DFT results

- MgZn2Se3 in Cc, Zn on Se's site, site 4a at 0.37 0.24 0.63: r2SCAN with HSE06 band edges (remark: further charges may be stable) double donor level (2+/+) above Ev 1.47 eV, double donor level (2+/+) below Ec 1.31 eV, donor level (+/0) above Ev 1.62 eV, donor ionization energy (+/0) 1.16 eV, acceptor ionization energy (0/-) 2.42 eV, acceptor level (0/-) below Ec 0.37 eV
- Ni0.667Zn2.333V2O8 in Cmce, random solid solution: HSE06 hybrid DFT theoretical bandgap 4.16 eV
- AgInSeTe in I2_12_12_1, (110) face, outermost layer AgInTe2, subsurface AgInSe2, from the bulk band edges: HSE06 hybrid DFT ionization potential (IP) 5.69 eV
- BaSr2AlO4F in I4/mcm, N on O's site: r2SCAN with HSE06 band edges number of unpaired electrons per defect of charge +3 2, number of unpaired electrons per defect of charge +2 1, number of unpaired electrons per defect of charge +1 0.00, number of unpaired electrons per defect of charge 0 1, number of unpaired electrons per defect of charge -1 0.00
- ZnxPt1−xO (x = 0.625) in P6_3mc, random solid solution: r2SCAN meta-GGA (remark: The cell didn't keep the structure that is given, since its atoms moved up to 1.5 Å from their sites, the atoms of one kind of site moved 0.52 Å together and it was strained by 6%, so its values are those of a distorted form) enthalpy of mixing -31.0 meV/atom, Ω (regular solution model) -0.265 eV per shared site, net magnetic spin moment μ_spin 0.00 Bohr magnetons per atom, volumetric mass density 8.88 g/cm^3, deviation from Vegard's law, (V − V_Vegard)/V_Vegard 0.7 %
- potassamide in P2_1/m, (110) face, outermost layer H, subsurface H and KN, from the bulk band edges: r2SCAN+rVV10 ionization potential (IP) 3.12 eV
- AlPt2SrTi in I-4m2, (101) face, outermost layer Ti, subsurface Pt: r2SCAN meta-GGA vacuum work function 3.49 eV
- CF2Sc2 in R-3m, (0001) face, outermost layer F, subsurface Sc, from the bulk band edges: HSE06 hybrid DFT electron affinity χ 3.39 eV
- alpha-zirconium in P6_3/mmc, dilute Mg dopant: r2SCAN meta-GGA (remark: it replaces Zr) dissolution energy from the elemental solute 0.10 eV, enthalpy of solution at saturation 0.15 eV, volume change -2.9 Å³ per solute atom, strongest impurity–vacancy binding energy (vacancy on a neighbouring site) 0.00 eV
- Ni2.25Fe0.75P in I-4, random alloy: r2SCAN meta-GGA site-averaged size of the atomic-sphere spin moment on nickel 0.14 Bohr magnetons, site-averaged size of the atomic-sphere spin moment on iron 2.52 Bohr magnetons
- BaLa2Ta2N6 in I4/mmm, (001) surface, ending in half a plane of Ba over 2 N: r2SCAN meta-GGA change in distance of the outermost Ba atoms from the slab midplane on relaxation -0.38 Å
- calcium pyrotantalate in C2/m, (010) face, outermost layer Ca, subsurface 2 O: r2SCAN meta-GGA theoretical energy gap at the surface 4.97 eV